Ag2Cr2O7 (P-1)
functional: r2SCAN
formation energy per atom: -1.38 eV atom⁻¹
measured: formation enthalpy -1218 kJ/mol, or -1.148 eV/atom (298 K)

Pt6Si5 (P21/m), (20-1) facet
functional: r2SCAN
specific surface energy: 1.67 J/m^2